Calculations on Cs4NpO5 (I4/m) with r2SCAN+rVV10 yield an effective mass of electrons in the (001) plane of 1.1 m0 and an electron effective mass along c of 0.73 m0.

Calculations on Ba5PtAs2O (Cmc21) with r2SCAN+rVV10 yield a mean Bader atomic volume of barium of 28.8 Å^3, a mean Bader atomic volume of platinum of 39.0 Å^3, a mean Bader atomic volume of arsenic of 44.1 Å^3 and a mean Bader atomic volume of oxygen of 18.1 Å^3.

Calculations on Nb4GaC3 (P63/mmc) with DFT (r2SCAN) yield an electron occupation of the 2p subshell per carbon atom of 3.2 and an occupied C 2p band center relative to the Fermi level of -4.77 eV.

With DFT (r2SCAN), we obtain for SrAu2InGa (P4/nmm) an electron occupation of the 5d subshell per gold atom of 9.6, an occupied Au 5d band center relative to the Fermi level of -4.93 eV, an electron occupation of the 5s subshell per indium atom of 1.5, an occupied In 5s band center relative to the Fermi level of -5.61 eV, an electron occupation of the 5p subshell per indium atom of 2.5 and an occupied In 5p band center relative to the Fermi level of -2.73 eV.

With r2SCAN+U+rVV10, we obtain for KV2Br6 (C2/m) a free-carrier plasma frequency of 0.39 eV, a r.m.s. Fermi speed of 0.76 ×10⁵ m/s, a ρ·λ of 274 ×10⁻¹⁶ Ω m², a lowest Drude plasma frequency of 0.14 eV, a maximum plasma frequency of 0.56 eV and a ρλ product along the best axis of 136 ×10⁻¹⁶ Ω m².

With r2SCAN+rVV10, we obtain for Rb4PdP2S8 (P-1) a DOS effective mass m_d* of the conduction band of 8.9 m0, an effective density of states at the conduction band edge at room temperature of 6.6e+20 cm^-3, an energy distance from the lowest conduction band to the next of 0.92 eV, an effective mass (holes) of 3.0 m0, a m_dh* of 3.4 m0 and a N_V (300 K) of 1.6e+20 cm^-3.

With DFT (r2SCAN), we obtain for ZrMoSi (Pnma) a C11 of 317 GPa, a C12 of 159 GPa, a C13 of 97.8 GPa, a C22 of 259 GPa, a C23 of 120 GPa and a C33 of 362 GPa.

Calculations on C10H12IN5O3 (P2_1) with r2SCAN+rVV10 yield an energy separation between the two highest valence bands of 0.03 eV.

With DFT (r2SCAN), we obtain for TiW (Pmmn) a N_3d(E_F) of Ti in states/(eV·Ti atom) of 1.16 and a N_5d(E_F) of W in states/(eV·W atom) of 0.54.

With DFT (r2SCAN), we obtain for Y6GeTe2S3 (C2/m) a C44 of 65.1 GPa, a C55 of 65.9 GPa, a C66 of 47.0 GPa, a C15 of -18.8 GPa, a C25 of 19.6 GPa and a C35 of 0.0 GPa.

With r2SCAN+rVV10, we obtain for Ba2SiTe2Se2 (P2_1/m) a B/G of 1.94, a longitudinal acoustic velocity of 3.17 km/s, a transverse sound velocity of 1.75 km/s, an average sound speed v_avg of 1.95 km/s, a Debye temperature (Θ_D) of 181 K and a κ_L,min of 0.36 W/(m K).

Calculations on Cu2MgSbS4 (I-42m) with DFT (r2SCAN) yield a N_3d(E_F) of Cu in states/(eV·Cu atom) of 0.30, a N_5s(E_F) of Sb in states/(eV·Sb atom) of 0.52, a N_5p(E_F) of Sb in states/(eV·Sb atom) of 0.037 and a N_3p(E_F) of S in states/(eV·S atom) of 0.52.